Task: estimate the rev-vdW-DF2//r²SCAN+rVV10 result for the etch step *Mo + *Br → MoBr(g) (the Mo is an adatom, and takes Br from the terrace) on Mo(110) with 0.9 Br per nm² on its terrace (1.12 nm² cell) (remark: not checked against measurements).
Answer: reaction energy with the adsorbed products as the final state 0.45 eV

Task: estimate the HSE06 on r²SCAN geometries result for germanium (space group Fd-3m) with a substitutional tellurium concentration of 1.4×10²¹ atoms/cm³ (3.12 at.%) (neutral dopants arranged periodically, fixed undoped r2SCAN cell, without spin-orbit interaction, Ec evaluated at L) (remark: not checked against measurements).
Answer: doping-induced valence band edge shift (aligned at the host cores) -0.176 eV, unfolded weight at the valence band edge Ev 95 %, Te-projected weight of the valence-band edge 4.6 %, shift of the conduction band minimum on doping, referenced to the host atomic cores -0.192 eV, band-unfolding weight of the CBM state 97 % and Te contribution to the conduction band minimum 3.7 %

Task: estimate the PBEsol + Landauer transport result for Cl at the Σ7 (111) twist grain boundary in fcc Cu (substitutional at Cu site, 2.58 solute atoms/nm²) (remark: the same calculation in r2SCAN missed its lab check on pure metals' clean boundaries; the solute changed the boundary's structure; may not be converged).
Answer: solute-induced increase in specific grain boundary resistance 0.312 fΩ m², RA product 0.417 fΩ m², mean electron reflection probability 31.7 % and Landauer conductance per unit area 0.7596 ×10¹⁵ S/m²

Q: What does hybrid DFT (HSE06) give for interstitial Cl in amorphous In-Ga-Zn oxide (In:Ga:Zn = 4:1:1) (at a site where it rests at charge -1 as a chloride ion, with Cl bonded to Zn at 2.31 Å, Zn at 2.52 Å, In at 2.63 Å, Fermi level at the conduction band minimum, against ½Cl2) (remark: a learned potential made the glass; not checked against measurements; one site in one model; includes a lasting rearrangement of the glass)?
A: The formation energy of the defect in the -1 charge state is -0.86 eV.

Task: estimate the transition-state theory on rev-vdW-DF2//r²SCAN+rVV10 result for the etch step (*Si)3Si(OH) + H2O(g) → (*Si)2Si(OH)2 + *SiH (H2O breaking the Si-Si back bond) on Si(111), with one H on each top Si atom (1.15 nm² cell) (remark: r2SCAN+rVV10 missed its lab check on barriers).
Answer: log10 of the reaction rate per free site in s⁻¹ from the gas phase at 1 Torr and 25 °C -22.6, log10 of the reaction rate per free site in s⁻¹ from the gas phase at 1 Torr and 250 °C -12.1, log10 of the reaction rate per free site in s⁻¹ from the gas phase at 1 Torr and 600 °C -6.4, log10 of the rate constant in s⁻¹ for reaction from the adsorbed state at 25 °C -19.1, log10 of the rate constant in s⁻¹ for reaction from the adsorbed state at 250 °C -5.9 and log10 of the rate constant in s⁻¹ for reaction from the adsorbed state at 600 °C 1.1

Q: What does LAK on r²SCAN geometries give for an O atom (bonded to 1 In, 1 Ga and 1 Zn; 3.64 Å from the defect) at an O vacancy holding one H (charge -1; as H on metal; the missing O was bonded to 1 In and 2 Ga; nearest metals In at 1.6 Å, Ga at 1.7 Å, Ga at 2.0 Å, Zn at 3.4 Å and In at 3.8 Å) in amorphous indium gallium zinc oxide with an atomic ratio of In:Ga:Zn = 1:2:1 (remark: such values missed their lab check; a learned potential made the glass; metals trap two of the electrons, and in HSE06 such forms are almost never as stable as charge +1)?
A: The ¹⁷O quadrupolar coupling constant C_Q is -3.72 MHz.

Q: What does transition-state theory on ωB97M-V//r²SCAN+rVV10 give for (cyclopentadienyl)tris(dimethylamido)hafnium adsorbed on a full inhibitor layer of 1,3-dimethylimidazol-2-ylidene (bound by IMe + H* → C5H9N2*; 0.8 per nm²) on amorphous HfO2 surface bearing 6.7 OH groups per nm² (lateral cell area: 1.19 nm²) (remark: not checked against measurements; it binds more strongly between the inhibitors; one patch of a glass that a learned potential made; with estimated vibrations)?
A: The Arrhenius desorption activation energy of the intact molecule at 250 °C is 1.38 eV, the base-10 logarithm of the rate constant for desorption of the intact molecule in s⁻¹ at 150 °C is 7.7, the base-10 logarithm of the rate constant for desorption of the intact molecule in s⁻¹ at 250 °C is 10.8 and the base-10 logarithm of the rate constant for desorption of the intact molecule in s⁻¹ at 350 °C is 13.0.

Q: What does rev-vdW-DF2 give for the reaction SiH3SiHSiH3* → SiH3SiH* + SiH3* on Si-terminated IrSi(011) (axes b < a < c)?
A: The Si–Si separation in the transition state of the bond undergoing scission is 3.27 angstrom, the magnitude of the TS imaginary frequency with the slab atoms held fixed is 104 1/cm, the net Bader charge of the adsorbate at the transition state is 0.58 e and the ZPE correction to Ea,fwd is -0.03 eV.

Q: What does r²SCAN + Boltzmann transport with a constant relaxation time give for NiRhAs (P4/nmm, #129) (after r2SCAN structural relaxation) (remark: this method missed its lab check on Hall coefficients for a constant mean free path)?
A: The ordinary RH (B ∥ a, B → 0, 295 K) is -3.83 ×10⁻¹⁰ m³/C, the low-field ordinary Hall coefficient RH at 295 K for B ∥ c is 2.28 ×10⁻¹⁰ m³/C and the ordinary RH at 295 K (low-field limit, directional average, negative if electron-like) is -1.80 ×10⁻¹⁰ m³/C.

Q: What does r²SCAN-D4//ωB97X-D3(BJ) give for the gas-phase dissociative electron attachment e⁻ + HfCpCl2 → HfCpCl⁻ + Cl (remark: not checked against measurements)?
A: The 0 K thermochemical limit for the reaction is 4.68 eV.

Task: estimate the ωB97X-D3(BJ) result for gaseous Mo(CO)4(PF3) (name: tetracarbonyl(trifluorophosphine)molybdenum).
Answer: zero point energy (ZPE) 1.201 eV

Task: estimate the hybrid DFT (HSE06) result for an O vacancy in the near-interface region of crystalline monoclinic HfO2(001) on amorphous SiO2 (2-coordinated site (all Si) in amorphous SiO2, 2.0 Å away from interface 1) (remark: one site in one model).
Answer: M_tot (spin) for charge state 0 0.00 Bohr magnetons and nearest Si–Si spacing across the vacancy for q = 0 2.36 angstrom

Q: What does LAK on r²SCAN geometries give for an O atom (bonded to 4 Zn; 2.89 Å from the defect) at interstitial H (charge -1; as a hydroxyl; nearest metals Ga at 2.4 Å, Ga at 2.5 Å, Zn at 2.6 Å, Zn at 2.7 Å and In at 2.8 Å) in amorphous In-Ga-Zn oxide (In:Ga:Zn = 1:3:2) (remark: such values missed their lab check; a learned potential made the glass; metals trap two of the electrons, and in HSE06 such forms are almost never as stable as charge +1)?
A: The ¹⁷O quadrupolar coupling constant C_Q is -2.05 MHz.

Q: What does B2GP-PLYP-D3(BJ)//ωB97X-D3(BJ) give for the gas-phase dissociative electron attachment e⁻ + InF2Cl → InF2 + Cl⁻ (remark: not checked against measurements)?
A: The 0 K thermochemical limit for the reaction is 0.03 eV.

Q: What does DFT (r2SCAN) give for the Cl interstitial in rhombohedral LaAlO3 (R-3c, #167) (in the most stable geometry along its diffusion pathway) (remark: rough, as the host's stress is far from linear; a rival form or path lies close; depends on the cell's size; not checked against measurements)?
A: The P_min (q = +1, EF at VBM), lowest principal value of the elastic dipole tensor Pij (P > 0 for expansion) is 21.7 eV, the intermediate principal double-force moment of the defect (elastic dipole, positive = expansive), charge +1, Fermi level at the top of the valence band is 31.4 eV and the largest principal elastic dipole component, q = +1, Fermi level referenced to and set at the VBM (positive sign for lattice dilation) is 49.2 eV.

Task: estimate the DFT (r2SCAN) result for an In atom (bonded to 6 O; to 5 O without the defect; 2.71 Å from the defect) at an O vacancy holding two H (charge +2; as one H on metal and a hydroxyl; the missing O was bonded to 3 In and 1 Zn; nearest metals In at 2.0 Å, In at 2.5 Å, In at 2.6 Å, Zn at 2.6 Å and In at 3.6 Å) in amorphous In-Ga-Zn oxide (In:Ga:Zn = 5:1:3) (remark: such values missed their lab check, which had only other elements; a learned potential made the glass).
Answer: ¹¹⁵In quadrupole coupling C_Q (eQV_zz/h) 79 MHz and electric field gradient asymmetry parameter 0.48

Task: estimate the B3LYP-D4/C-PCM result for the aqueous oxidation of the Si-H bond of SiH-H on an edge of a ten-atom cage cut from silicon and capped with H, as on a (100) face (a cluster model of silicon) by H2O2 (3 additional explicit water molecules, 1 M etchant, stepwise oxidation) (remark: this method missed its lab check).
Answer: Gibbs free energy rise ΔG (25 °C, between the two barrier-defining points of ωB97M-V) 137.0 kJ mol⁻¹

Task: estimate the r²SCAN ΔSCF result for interstitial N complexed with interstitial N in wurtzite GaN (P6_3mc, #186) (charge 0, atom: N with 4 Ga at 1.86 to 2.03 Å, 2.5 Å from the defect) (remark: such values missed their lab check).
Answer: binding-energy shift of the N 1s photoemission peak from its position in the defect-free material -0.50 eV, N 1s initial-state CLS vs. defect-free bulk -0.51 eV and screening contribution to the N 1s binding-energy shift with respect to the pristine crystal 0.01 eV

Task: estimate the PBEsol on r²SCAN+rVV10 geometries result for F in place of O at the 180° domain wall on (010) in polar orthorhombic (Pca21) HfO2 (with the tetragonal pattern reversed and the polar layers in register, which is locally Pbca, charge +1, defect at (0.25, 0.75, 0.25) of the non-polar parent's cell, 3-fold O site, one defect per 53 Å² of wall, wall moving with oxygen crossing the cation plane) (remark: not checked against measurements; uncorrected for its images' field, which can attract the wall).
Answer: activation energy of the single wall step that crosses the defect, taken in the easier direction 0.840 eV, harder-direction activation barrier for a domain-wall step across the defect 0.901 eV, overall energy barrier for the domain wall to pass the defect, easier direction 0.921 eV and ΔE_barrier for the DW to pass the defect, overall, harder direction 0.922 eV

Task: estimate the PBEsol on r²SCAN geometries result for tellurium on the ruthenium sublattice at the γus configuration for (10-10) slip by 1/3[-12-10] in Ru (P6_3/mmc, #194) (remark: not checked against measurements).
Answer: ΔE_seg (site adjacent to the fault plane, nearest position, negative = segregation favored) -0.948 eV

Task: estimate the RPBE//rev-vdW-DF2 result for Si2H6* → 2 SiH3* on Si-terminated CoSi2(111) (remark: not checked against measurements; an adsorbed state has a lower form, perhaps behind a barrier).
Answer: reaction energy at infinite separation of the adsorbed species -1.23 eV

Task: estimate the scalar-relativistic r²SCAN result for an isolated pair of neutral He and F atoms (lowest electronic state found, classical scattering by the repulsive part of the potential, by centre-of-mass energy) (remark: not checked against measurements).
Answer: diffusion cross-section Q⁽¹⁾ at E = 100 eV 0.595 Å², diffusion cross-section Q⁽¹⁾ at E = 300 eV 0.272 Å², diffusion cross-section Q⁽¹⁾ at E = 1000 eV 0.0911 Å² and diffusion cross-section Q⁽¹⁾ at E = 3000 eV 0.0245 Å²

Task: estimate the detailed balance with unit sticking on optB88-vdW//rev-vdW-DF2 result for CH3CH2CH2CH3 adsorbed on Ni/Si-terminated NiSi(010) (axes b < a < c) (remark: the same calculation in rev-vdW-DF2 missed its lab check on binding energies).
Answer: log10 k_des(200 °C) in s⁻¹ 10.7, log10 k_des(300 °C) in s⁻¹ 11.4 and log10 k_des(400 °C) in s⁻¹ 11.9

Q: What does rev-vdW-DF2//r²SCAN+rVV10 give for the reaction O-H* + GaEt3 → O-GaEt2* + C2H6 (first ligand exchange) on hydroxylated (101) surface of α-cristobalite SiO2, 4.9 OH nm⁻², all single silanols (1.63 nm² slab cell) (remark: r2SCAN+rVV10 missed its lab check on barriers)?
A: The activation energy with respect to the adsorbed reactant is 0.67 eV, the ETS relative to separated reactants is -0.16 eV, the ΔE‡_rev (adsorbed products) is 1.57 eV and the overall reaction barrier, maximum energy rise from any state to a subsequent state, including product desorption is 0.67 eV.

Task: estimate the transition-state theory on HSE06-D3(BJ)//r²SCAN+rVV10 result for the reaction [C5H7O2]* + WCl5 → Cl* + [C5H7O2]WCl4 at a full inhibitor layer of acetylacetone (enol) (bound by Hacac + NH2* → C5H7O2* + NH3; 3.4 per nm²), less one molecule per cell, on amorphous Si3N4 with 4.3 NH2 and 4.3 NH per nm² (1.16 nm² cell, gas at 10 Pa) (remark: not checked against measurements; its edge-sharing tetrahedra may be unusually reactive; one patch of a glass that a learned potential made; the slab has a lower form; with estimated vibrations).
Answer: log k (base 10, k in s⁻¹) for the surface reaction from the adsorbed state at 400 °C -14.5

Task: estimate the DFT (PBEsol) result for Ru_2 on clean GaAs(110) (putative global minimum, including any reaction with the surface) (remark: the same calculation in r2SCAN+rVV10 missed its lab check; an atom lies within the surface; it reacts with the surface, and a lower structure may well be missing).
Answer: per-atom dissociation energy of the supported cluster into isolated adatoms 0.64 eV, energy per metal atom referenced to the bulk phase of the metal 1.61 eV and binding energy per atom relative to free atoms (positive = bound) 6.16 eV

Q: What does HSE06 ΔSCF on r²SCAN+rVV10 geometries give for an Al atom (in C2H6Al; bonded to 2 C, and to 2 O of the surface) of the adsorbed product of the step O-SiMe3* + AlMe3 → O-AlMe2* + SiMe4 (earlier: SiMe3(NMe2) binds at O-H and loses NMe2 as HNMe2) on hydroxylated α-Al2O3(0001), with 15.3 bridging OH per nm² (coverage 0.73 per nm²) (remark: not checked against measurements; the product may have lower forms)?
A: The Al 2p3/2 chemical shift referenced to Al bonded to 3 C in trimethylaluminum (TMA) vapor is -2.14 eV.

Task: estimate the PBE0-D3(BJ)//ωB97X-D3(BJ) result for gaseous RuI(CO)3 (name: tricarbonyliodoruthenium) (remark: not checked against measurements; probably a little low, as the bonds to iodine come out too short).
Answer: E(neutral) − E(anion) with both at the neutral equilibrium geometry 2.52 eV and vertical electron detachment energy of the anion 3.53 eV

Task: estimate the DFT-LDA result for wurtzite Al0.75Sc0.25N with Zr on 6.25% of the cation sites and compensating vacancies on 2.08% of the cation sites ((0001) film at +3% biaxial strain, one quasi-random Al32Sc12Zr3N48 cell) (remark: not checked against measurements; linear only in small fields).
Answer: clamped static relative permittivity perpendicular to the c axis 10.46 and εzz (static, z ∥ c) at constant strain 20.27

Task: estimate the LDA on rescaled PBEsol geometries result for the close-packed step edges (alternating A/B) on the (0001) face of Ti (P6_3/mmc, #194) (unreconstructed monatomic steps, vicinal (01-16) surface, terrace width 7.5 Å, averaged over the two alternating steps) (remark: such dipoles came out smaller than the few measured ones).
Answer: electric dipole moment of one repeat length of step (positive for work function change ΔΦ < 0) 0.334 D

Q: What does LAK on r²SCAN geometries give for SnO2 (P42/mnm) heavily doped with F to 1.7×10²¹ cm⁻³ (3.12% substitution of O) (neutral dopants in a periodic supercell, undoped r2SCAN lattice parameters, without SOC) (remark: not checked against measurements)?
A: The electron Fermi energy (EF − Ec) from the unperturbed host band structure at the same carrier concentration is 1.537 eV and the rigid-band DOS at EF of the host at the same n-type carrier concentration is 2.3e+21 per eV per cm³.

Task: estimate the rev-vdW-DF2 result for the reaction Si3H8* → SiH3SiHSiH3* + H* on Si-terminated NbSi2(10-12) (remark: not checked against measurements).
Answer: reaction energy at infinite separation of the adsorbed species -0.73 eV